Calculated properties

Within r2SCAN, AsBi₂Se₂ [C2/m, #12] is found to have an avg. NN distance (Se) of 2.714 Å.

Within HSE06+D3, S₃Se₅ [P1, #1] is found to have an avg. NN distance (Se) of 2.178 Å.

AuPSSe [P1, #1] was studied in r²SCAN+D3(BJ), where its avg. NN distance (Se) equals 2.196 Å.

As₂SSe₅Sn₃ [P1, #1] was studied in PBEsol, where its avg. NN distance (Se) equals 2.449 Å.

Cs₄H₄S₂SeTe [Cm, #8] was studied in HSE06, where its avg. NN distance (Se) equals 1.469 Å and its avg. NN distance (Te) equals 1.662 Å.

MgAg2SiSe2S2 [Pc] was studied in PBEsol, where its avg. NN distance (Se) equals 2.288 Å and its avg. NN distance (S) equals 2.144 Å.

Within r2SCAN, FrTl2NbSe2S2 [Fmm2] is found to have an avg. NN distance (Se) of 2.439 Å.

Within r²SCAN+D3(BJ), Al₄S₃Se₃ [Cm, #8] is found to have an avg. NN distance (Se) of 2.389 Å and an avg. NN distance (S) of 2.275 Å.

HInOSe [P2₁/m, #11] was studied in r2SCAN, where its avg. NN distance (Se) equals 2.443 Å.

Ag₂BaS₃SeSi [Cm, #8] was studied in HSE06, where its avg. NN distance (Se) equals 2.279 Å and its avg. NN distance (S) equals 2.126 Å.

Au2P2Se3S [P1] was studied in r²SCAN+D3(BJ), where its avg. NN distance (Se) equals 2.162 Å.

AlLaSSe [Pm, #6] was studied in r2SCAN, where its avg. NN distance (Se) equals 2.563 Å and its avg. NN distance (S) equals 2.424 Å.

Pb₃SSe₂TeZn [Amm2, #38] was studied in HSE06, where its avg. NN distance (Se) equals 2.570 Å.

K₂SSe₅Sn₂ [P1, #1] was studied in r2SCAN, where its avg. NN distance (Se) equals 2.492 Å.